| crystal | functional | remark | result |
|---|---|---|---|
| a-Ti–Ge–Nb–Ta–O (10 at.% Ti, 9.7 at.% Ge, 8.2 at.% Nb, 3.5 at.% Ta and 68.6 at.% O) | r²SCAN+rVV10 | a learned potential made the glass | ρ 4.634 g/cm^3; modulus of elasticity 87.9 GPa; mean cationic coordination number ⟨CN⟩ 5.11; average nearest-neighbor bond length 1.888 Å; formation energy relative to the pure elements -2.66 eV/atom |
| a-FeBP (atomic ratio Fe:B:P = 57:25:18) | DFT (r2SCAN) | a learned potential made the glass | ρ 6.464 g/cm^3; mean coordination 10.8; average nearest-neighbor bond length 2.384 Å; formation energy relative to the pure elements -0.0640 eV/atom |
| a-GeAsS (atomic ratio Ge:As:S = 9:35:56) | r²SCAN+rVV10 | a learned potential made the glass | ρ 3.134 g/cm^3; modulus of elasticity 15.2 GPa; mean coordination 2.53; average nearest-neighbor bond length 2.293 Å; formation energy relative to the pure elements -0.116 eV/atom |
| a-GaGeAsTe (atomic ratio Ga:Ge:As:Te = 10:18:27:45) | a learned potential | - | ρ 5.146 g/cm^3; atom density 31.72 atoms/nm³; mean coordination number ⟨r⟩ 2.951 |
| a-FeHfB (atomic ratio Fe:Hf:B = 70:8:22) | DFT (r2SCAN) | a learned potential made the glass | ρ 8.332 g/cm^3; mean coordination 12.0; average nearest-neighbor bond length 2.499 Å; formation energy relative to the pure elements -0.0177 eV/atom |
| amorphous Zn78Sn22 oxide | r²SCAN+rVV10 | a learned potential made the glass | ρ 6.001 g/cm^3; modulus of elasticity 106 GPa; mean cationic coordination number ⟨CN⟩ 4.65; average nearest-neighbor bond length 2.015 Å; formation energy relative to the pure elements -1.63 eV/atom |
| amorphous Ga69In19Zn12 oxide | r²SCAN+rVV10 | a learned potential made the glass | ρ 5.602 g/cm^3; modulus of elasticity 107 GPa; mean cationic coordination number ⟨CN⟩ 4.73; average nearest-neighbor bond length 1.964 Å; formation energy relative to the pure elements -1.90 eV/atom |
| a-Hf–Zr–La–O (22.6 at.% Hf, 6.5 at.% Zr, 5.1 at.% La and 65.8 at.% O) | r²SCAN+rVV10 | a learned potential made the glass | ρ 8.098 g/cm^3; modulus of elasticity 134 GPa; mean cationic coordination number ⟨CN⟩ 6.47; average nearest-neighbor bond length 2.178 Å; formation energy relative to the pure elements -3.74 eV/atom |
| amorphous Ga25Ge14Se61 | r²SCAN+rVV10 | a learned potential made the glass | ρ 4.677 g/cm^3; modulus of elasticity 31.4 GPa; mean coordination 3.02; average nearest-neighbor bond length 2.426 Å; formation energy relative to the pure elements -0.444 eV/atom |
| a-SiAsTeSe (atomic ratio Si:As:Te:Se = 11:18:58.2:12.8) | a learned potential | - | ρ 4.891 g/cm^3; atom density 29.17 atoms/nm³; mean coordination number ⟨r⟩ 2.51 |
| a-SnGeSbTe (atomic ratio Sn:Ge:Sb:Te = 14:18:27:41) | r²SCAN+rVV10 | a learned potential made the glass | ρ 5.838 g/cm^3; modulus of elasticity 27.0 GPa; mean coordination 3.01; average nearest-neighbor bond length 2.845 Å; formation energy relative to the pure elements 0.0133 eV/atom |
| a-Si–Ca–O–N (31.7 at.% Si, 5.2 at.% Ca, 52.4 at.% O and 10.7 at.% N) | r²SCAN+rVV10 | a learned potential made the glass | ρ 2.473 g/cm^3; modulus of elasticity 82.3 GPa; mean cationic coordination number ⟨CN⟩ 4.19; average nearest-neighbor bond length 1.791 Å; formation energy relative to the pure elements -2.64 eV/atom |
| a-Nb–Ti–Ge–Si–O (14 at.% Nb, 8.7 at.% Ti, 5.6 at.% Ge, 2.8 at.% Si and 69 at.% O) | r²SCAN+rVV10 | a learned potential made the glass | ρ 3.948 g/cm^3; modulus of elasticity 74.7 GPa; mean cationic coordination number ⟨CN⟩ 5.16; average nearest-neighbor bond length 1.889 Å; formation energy relative to the pure elements -2.77 eV/atom |
| amorphous Co58B27Nb15 | DFT (r2SCAN) | a learned potential made the glass | ρ 8.229 g/cm^3; mean coordination 11.9; average nearest-neighbor bond length 2.442 Å; formation energy relative to the pure elements -0.0853 eV/atom |
| a-Al–Hf–O–N (22.7 at.% Al, 18.6 at.% Hf, 34.1 at.% O and 24.7 at.% N) | r²SCAN+rVV10 | a learned potential made the glass | ρ 6.732 g/cm^3; modulus of elasticity 167 GPa; mean cationic coordination number ⟨CN⟩ 5.00; average nearest-neighbor bond length 2.003 Å; formation energy relative to the pure elements -2.58 eV/atom |
| a-WB (atomic ratio W:B = 66:34) | DFT (r2SCAN) | a learned potential made the glass | ρ 16.29 g/cm^3; mean coordination 11.7; average nearest-neighbor bond length 2.629 Å; formation energy relative to the pure elements 0.0582 eV/atom |
| amorphous Sn49Zn26Al18In7 oxide | r²SCAN+rVV10 | a learned potential made the glass | ρ 5.962 g/cm^3; modulus of elasticity 121 GPa; mean cationic coordination number ⟨CN⟩ 5.29; average nearest-neighbor bond length 2.020 Å; formation energy relative to the pure elements -1.97 eV/atom |
| amorphous Zn70Ga30 oxide | r²SCAN+rVV10 | a learned potential made the glass | ρ 5.394 g/cm^3; modulus of elasticity 93.9 GPa; mean cationic coordination number ⟨CN⟩ 4.22; average nearest-neighbor bond length 1.948 Å; formation energy relative to the pure elements -1.71 eV/atom |
| amorphous Zr39Hf27Si18Sr16 oxynitride with 32% N | r²SCAN+rVV10 | a learned potential made the glass | ρ 5.979 g/cm^3; modulus of elasticity 117 GPa; mean cationic coordination number ⟨CN⟩ 5.72; average nearest-neighbor bond length 2.171 Å; formation energy relative to the pure elements -2.84 eV/atom |
| amorphous Al42Hf27Nb20Si11 oxide | r²SCAN+rVV10 | a learned potential made the glass | ρ 5.254 g/cm^3; modulus of elasticity 124 GPa; mean cationic coordination number ⟨CN⟩ 5.23; average nearest-neighbor bond length 1.923 Å; formation energy relative to the pure elements -3.23 eV/atom |
| a-In–Sn–Zn–O (17.5 at.% In, 13.6 at.% Sn, 7.8 at.% Zn and 61.2 at.% O) | r²SCAN+rVV10 | a learned potential made the glass | ρ 6.587 g/cm^3; modulus of elasticity 114 GPa; mean cationic coordination number ⟨CN⟩ 5.49; average nearest-neighbor bond length 2.101 Å; formation energy relative to the pure elements -1.74 eV/atom |
| a-Hf–La–O (30.2 at.% Hf, 3.7 at.% La and 66 at.% O) | r²SCAN+rVV10 | a learned potential made the glass | ρ 9.103 g/cm^3; modulus of elasticity 145 GPa; mean cationic coordination number ⟨CN⟩ 6.57; average nearest-neighbor bond length 2.158 Å; formation energy relative to the pure elements -3.74 eV/atom |
| a-Co2FeB | DFT (r2SCAN) | a learned potential made the glass | ρ 7.894 g/cm^3; mean coordination 12.2; average nearest-neighbor bond length 2.402 Å; formation energy relative to the pure elements -0.0127 eV/atom |
| amorphous B61Mg39 oxide | r²SCAN+rVV10 | a learned potential made the glass | ρ 2.418 g/cm^3; modulus of elasticity 73.2 GPa; mean cationic coordination number ⟨CN⟩ 3.92; average nearest-neighbor bond length 1.725 Å; formation energy relative to the pure elements -2.71 eV/atom |